We ran GW (G0W0@r2SCAN) on monoclinic indium copper selenide (InCu3Se2) (C2/m) and found that its calculated E_g^dir is 0.514 eV. We ran HSE06 on rhombohedral In5Al3P4Sb4 (R3m) (+1.6% (0001) biaxial strain) and found that its calculated bandgap is 0.21 eV. We ran r2SCAN on monoclinic lutetium scandium aluminum oxide (Lu2ScAlO6) (C2/m) and found that its formation energy is -3.64 eV/atom. When monoclinic manganese(II) oxide (Cm) (under 8 GPa pressure) is calculated with r2SCAN, the lattice constant a is 5.378 angstrom, the unit cell dimension b is 3.368 angstrom, the cell parameter along the c axis is 8.269 angstrom, the ρ_calc is 4.880 g/cc, the average nearest-neighbor distance is 1.988 angstrom and the minimum first-shell coordination distance d_min of O is 1.985 angstrom. In the lab, MnO (manganosite, cubic, Fm-3m) at ambient pressure shows a density of 5.37 g/cm³. When tetragonal magnesium cadmium zinc selenide (Mg3Cd2ZnSe6) (P-4m2) is calculated with LDA, the calculated E_g^dir is 1.300 eV. We ran PBEsol on orthorhombic AuZn2 intermetallic (Immm) and found that its ρ_calc is 12.11 g/cc, its average nearest-neighbor distance is 2.700 angstrom, its lattice constant a is 3.212 angstrom, its unit cell dimension b is 3.390 angstrom, its cell parameter along the c axis is 8.257 angstrom and its average nearest-neighbor distance at the 12-coordinate Zn site is 2.799 angstrom. We ran r2SCAN on LiCoN (Pmn21) and found that its calculated bandgap is 0.00 eV. We ran PET-MAD-S 1.6+D3(BJ) (machine-learned potential) on tetragonal Hf2GeSiO8 (P-4m2) (+1.5% (001) biaxial strain) and found that its volume is 11.9 Å³ per atom. When YTi2B2 (I4/mmm) (on the lattice of LaTi2B2) is calculated with LDA, the average DOS within approximately ±0.2 eV of the Fermi level is 0.919 states/eV per atom. We ran HSE06 on rhombohedral titanium bismuth iron oxide (TiBi2FeO6) (R3) and found that its formation energy is -1.82 eV/atom. When W2ReS3Se3 (Cm) is calculated with PBEsol (remark: doubtful: it includes the strain energy of another functional's geometry), the formation energy is -0.58 eV/atom. We ran r2SCAN+rVV10 on FeGe2C6P6 (P-31m) and found that its S-wave velocity of the polycrystalline material is 2.340 km s⁻¹ and its Debye temperature from elastic constants is 291.6 K.